Computed values

| formula | symmetry | system | method | result |
|---|---|---|---|---|
| PdSeS | P21/c, no. 14 | - | r²SCAN+rVV10 | net magnetic moment 0.00 μB per atom |
| GaGe2Sb | R3m, no. 160 | - | DFT-r2SCAN | formation energy -0.06 eV per atom |
| NbRbSeS2 | Cmc21, no. 36 | gap: HSE06, wavelength: 589, thickness: 500 | r²SCAN with independent particles and HSE06's gap, where absorption reaches 1 per μm | photon energy at which absorption reaches 1 per μm 1.32 eV |
| Sr3As10P4 | P21/c, no. 14 | - | DFT-HSE06 | theoretical band gap 1.91 eV |